First-principles data

1. gaseous AsH(NiPr2), name: (diisopropylamido)hydridoarsenic: ωB97M-V//ωB97X-D3(BJ) (remark: not checked against measurements) adiabatic electron affinity 0.88 eV
2. gaseous Mo(iPrCp)2, name: bis(isopropylcyclopentadienyl)molybdenum: PBE0-D3(BJ)//ωB97X-D3(BJ) adiabatic electron affinity 0.53 eV
3. gaseous YPhCl, name: chloro(phenyl)yttrium: ωB97M-V//ωB97X-D3(BJ) (remark: not checked against measurements) adiabatic electron affinity (the anion is rearranged) 1.19 eV
4. gaseous Ge(OH)(iPr-amd), name: (N,N'-diisopropylacetamidinato)(hydroxo)germanium: PBE0-D3(BJ)//ωB97X-D3(BJ) (remark: not checked against measurements; the ion is at best metastable; a dipole-bound anion wouldn't show in this basis) adiabatic electron affinity (the anion is rearranged) 0.01 eV
5. gaseous YCl3(NCMe), name: (acetonitrile)trichloroyttrium: ωB97M-V//ωB97X-D3(BJ) (remark: not checked against measurements) adiabatic electron affinity (the anion is rearranged) 1.45 eV, anion vertical detachment energy (the anion is rearranged) 3.47 eV
6. gaseous CrO(OiPr)2, name: diisopropoxooxochromium: ωB97M-V//ωB97X-D3(BJ) (remark: not checked against measurements) adiabatic electron affinity 1.80 eV
7. gaseous GaCp2, name: bis(cyclopentadienyl)gallium: ωB97M-V//ωB97X-D3(BJ) (remark: not checked against measurements) adiabatic electron affinity (the anion is rearranged) 2.78 eV
8. gaseous Cu(allyl), name: (allyl)copper: r2SCAN-D4//ωB97X-D3(BJ) (remark: not checked against measurements) adiabatic electron affinity 0.79 eV, anion vertical detachment energy 0.84 eV
9. gaseous ZrBr2, name: zirconium dibromide: r2SCAN-D4//ωB97X-D3(BJ) (remark: not checked against measurements; a ground state's spin is unsure; this method's vertical and adiabatic electronic energies are in an impossible order, so at least one is poor) adiabatic electron affinity 1.19 eV
10. gaseous AsMe2(OtBu), name: (tert-butoxy)dimethylarsine: r2SCAN-D4//ωB97X-D3(BJ) (remark: not checked against measurements; the ion is at best metastable) adiabatic electron affinity -0.42 eV, anion vertical detachment energy 1.13 eV
11. gaseous SeMe(tBu), name: (tert-butyl)(methyl)selenium: PBE0-D3(BJ)//ωB97X-D3(BJ) (remark: not checked against measurements; the ion is at best metastable) adiabatic electron affinity (the anion is in loosely held pieces) -0.42 eV, anion vertical detachment energy (the anion is in loosely held pieces) 1.86 eV
12. gaseous Mo(EtCp)2, name: bis(ethylcyclopentadienyl)molybdenum: r2SCAN-D4//ωB97X-D3(BJ) adiabatic electron affinity 0.53 eV
13. gaseous Fe(CO)5, name: pentacarbonyliron: CCSD(T)//ωB97X-D3(BJ) (remark: not checked against measurements; spin-contaminated) adiabatic electron affinity (the anion is in loosely held pieces) 0.61 eV, anion vertical detachment energy (the anion is in loosely held pieces) 3.03 eV
14. gaseous MnI(CO)3, name: tricarbonyliodomanganese: CCSD(T)//ωB97X-D3(BJ) (remark: not checked against measurements; a ground state's spin is unsure; spin-contaminated) adiabatic electron affinity 2.23 eV
15. gaseous ZrF4(NCMe), name: (acetonitrile)tetrafluorozirconium: ωB97M-V//ωB97X-D3(BJ) (remark: not checked against measurements; the ion may have a lower form) adiabatic electron affinity (the anion is rearranged) 0.66 eV
16. gaseous W(CO)5, name: pentacarbonyltungsten: ωB97M-V//ωB97X-D3(BJ) adiabatic electron affinity 2.07 eV
17. gaseous Pt(vtms)(CO), name: carbonyl(vinyltrimethylsilane)platinum: ωB97M-V//ωB97X-D3(BJ) (remark: not checked against measurements) adiabatic electron affinity 0.89 eV
18. gaseous WO3, name: tungsten trioxide: PBE0-D3(BJ)//ωB97X-D3(BJ) adiabatic electron affinity 3.45 eV
19. gaseous InBr3(C2H4), name: tribromo(ethylene)indium: CCSD(T)//ωB97X-D3(BJ) (remark: not checked against measurements) adiabatic electron affinity (the anion is in loosely held pieces) 2.05 eV, anion vertical detachment energy (the anion is in loosely held pieces) 3.39 eV
20. gaseous Mo(MeCp)(CO), name: carbonyl(methylcyclopentadienyl)molybdenum: PBE0-D3(BJ)//ωB97X-D3(BJ) (remark: a ground state's spin is unsure) adiabatic electron affinity 0.74 eV
21. gaseous VH(NHMe)3, name: hydridotris(methylamido)vanadium: CCSD(T)//ωB97X-D3(BJ) (remark: not checked against measurements) adiabatic electron affinity 0.71 eV
22. gaseous Y(OAc)3, name: tris(acetato)yttrium: B2GP-PLYP-D3(BJ)//ωB97X-D3(BJ) (remark: not checked against measurements; the ion is at best metastable) adiabatic electron affinity -0.23 eV, anion vertical detachment energy 0.59 eV
23. gaseous Fe(acac)2, name: bis(acetylacetonato)iron: r2SCAN-D4//ωB97X-D3(BJ) adiabatic electron affinity 0.29 eV
24. gaseous W(CO)2, name: dicarbonyltungsten: ωB97M-V//ωB97X-D3(BJ) (remark: spin-contaminated) adiabatic electron affinity 1.56 eV